Q: What does r2SCAN give for CsVCl3 in P63/mmc?
A: The magnetic moment is 0.0 μ_B/atom.

Task: estimate the r²SCAN+U result for Ni2Co3O8 in R-3m.
Answer: magnetic moment 0.1 μ_B/atom

Task: estimate the r2SCAN result for BeSi2B2 in P-4m2.
Answer: magnetic moment 0.0 μ_B/atom

Task: estimate the r2SCAN result for Rb2LiVO4 in Cmc21.
Answer: magnetic moment 0.0 μ_B/atom

Task: estimate the r²SCAN+rVV10 result for Tl2SiAs2 in C2/c.
Answer: magnetic moment 0.0 μ_B/atom

Q: What does rev-vdW-DF2 give for Bi2TiO5 in I4mm?
A: The magnetic moment is 0.0 μ_B/atom.

Q: What does PBE give for MgIrSn3 in P3121?
A: The magnetic moment is 0.0 μ_B/atom.

Task: estimate the r2SCAN result for CaAu2(CN)4 in C2/m.
Answer: magnetic moment 0.0 μ_B/atom

Task: estimate the r2SCAN result for CePtSi in I41md (remark: the magnetic order is undecided).
Answer: magnetic moment 0.0 μ_B/atom

Task: estimate the PBE result for M'-holmium tantalate (remark: 4f moments left out).
Answer: magnetic moment 0.0 μ_B/atom

Task: estimate the PBE result for HfTa2O7 in C2/c.
Answer: magnetic moment 0.0 μ_B/atom

Q: What does PBEsol give for K2PdTe2 in Immm?
A: The magnetic moment is 0.0 μ_B/atom.

Q: What does PBE give for Li2Ba2Te3 in R-3m?
A: The magnetic moment is 0.0 μ_B/atom.

Task: estimate the r²SCAN+rVV10 result for Hg2GeTe4 in I-4.
Answer: magnetic moment 0.0 μ_B/atom

Q: What does r2SCAN give for SrCaRu4As4 in Cmmm?
A: The magnetic moment is 0.0 μ_B/atom.

Q: What does PBE give for Li2EuO2 in P-3m1?
A: The magnetic moment is 1.4 μ_B/atom.